DFT (r2SCAN) predicts that the (100) face of Ag-Al compound Ag₂Al (C2/c) (14.2 Å thick film) has a surface energy of 1.1 J/m².

DFT-PBEsol gives the (101̄0) face of Y₃PBi₂ (P3̄m1) (3.6 Å thick film) a mean density of states in a window of roughly ±0.2 eV centred on EF of 0.218 states/eV per atom.

DFT (LDA) gives the Hf-Zr-Ga compound HfZr₂Ga₂ (P4/mbm) a mean density of states in a window of roughly ±0.2 eV centred on EF of 1.121 states/eV per atom.

DFT-PBEsol predicts that the (100) face of Mg-Pd-Al compound Mg₄PdAl (I422) (6.7 Å thick film) has a surface energy of 1.0 J/m².

DFT (r2SCAN) predicts that a slab cut parallel to the (101̄0) plane of titanium copper telluride Ti₆CuTe₂ (≈12-Å-thick layer with the outermost Ti substituted by V, indices in the ordered crystal's lattice basis) has a net magnetic moment μ of 0.4 Bohr magnetons per atom.

hybrid DFT (HSE06) predicts that a neutral Hg vacancy (site 4 of 7) in Hg₇CdS₃Te₅ (P1) (relative to the pure elements, supercell of 32 atoms) (remark: doubtful: it includes the strain energy of another functional's geometry) has a ΔEf of 2.3 eV.

HISS predicts that the (010) face of Ru-Ag-Cu compound Ru₂AgCu₃ (Amm2) (5.0 Å thick film) has a mean density of states in a window of roughly ±0.2 eV centred on EF of 0.413 states/eV per atom.

DFT (r2SCAN) gives the rubidium thallium iodide RbTlI₂ (R3̄m) a theoretical largest eigenvalue gap in the neighborhood of the Fermi level of 3.511 eV and a theoretical occupied-unoccupied gap of 3.511 eV.